Calculated properties

Calculations on orthorhombic Pt2Ag3Au3 (Immm, no. 71) with r2SCAN yield an ε″ (interband, 3 eV) of 8.9 and an ε″ (interband, 5 eV) of 4.9. Calculations on MnSbO (P4/nmm) with r²SCAN+rVV10 yield an O 2p orbital occupancy per atom of 5.2 and a DOS-weighted average of E − EF over occupied O 2p states of -5.45 eV.